DFT results

At the r2SCAN+U and HSE06 level, KV(HPO3)2 [Cmc2_1] shows a static dielectric constant of 6.7.
According to r²SCAN, CaAl2SiN4 [Pmn2_1] has a max. thickness-shear k² of 6.8 %, a maximum effective transverse piezoelectric coefficient e31,f of 1.09 C/m² and an energy-harvesting figure of merit FOM_max of 14.1 GPa.
At the r²SCAN level, BaCrTeO6 [C2] (at 600 K) shows a frequency ω at which the normalized cumulative κL of 100 nm grains reaches 50% of 64 1/cm and a frequency ω at which the normalized cumulative κL of 100 nm grains reaches 90% of 307 1/cm.
At the r²SCAN level, Sm3WO6(BO3) [P6_3] (remark: signs depend on the cell's orientation) shows a nonlinear optical coefficient d33 of -1.26 pm/V and a nonlinear optical coefficient d31 of 0.31 pm/V.
At the r²SCAN level, RbTmO2 [R-3m] shows a closest Tm–O contact distance of 2.27 angstrom and a closest Rb–O contact distance of 2.89 angstrom.
According to r2SCAN and HSE06, Ca2ScRuO6 [P2_1/c] has a static dielectric constant of 25.2.
At the r2SCAN+rVV10 level, MnGe2Te4 [R-3m] shows a closest Ge–Te contact distance of 2.75 angstrom and a closest Mn–Te contact distance of 2.77 angstrom.
According to r²SCAN, Nb2Si2O8(SO4) [Cc] has a static dielectric constant of 9.4.
According to r²SCAN, RbAlF4 [Pmmn] (at 300 K) has a frequency below which phonons contribute 50% of κL of 282 1/cm and a frequency below which phonons contribute 90% of κL of 509 1/cm.
At the PBEsol on HSE06 bands + spin-orbit coupling level, holes in orthorhombic Sb2Se3 [Pnma] shows a μ_drift (300 K) of 15 cm² V⁻¹ s⁻¹, a μw (300 K) of 62 cm² V⁻¹ s⁻¹, a carrier diffusion coefficient at room temperature of 0.39 cm²/s, a momentum relaxation time at room temperature of 7.9 fs, an acoustic-phonon resistivity share ρac/ρ to the nearest 5% of 5 and a conductivity effective mass at room temperature of 0.93 m₀.
At the r2SCAN + spin-orbit coupling level, holes in Al4GeO8 [C2/m] (remark: The holes are so heavy that they may hop rather than move in bands, which the calculation assumes) shows a thermoelectric power at 900 K and a carrier density of 1e+18 cm⁻³ of 804 μV K⁻¹, a thermoelectric power at 900 K and a carrier density of 1e+19 cm⁻³ of 606 μV K⁻¹, a thermoelectric power at 900 K and a carrier density of 1e+20 cm⁻³ of 407 μV K⁻¹ and a thermoelectric power at 900 K and a carrier density of 1e+21 cm⁻³ of 210 μV K⁻¹.
According to r²SCAN, MgIn2F8 [C2/m] has a frequency of the highest polar LO mode of 691 1/cm.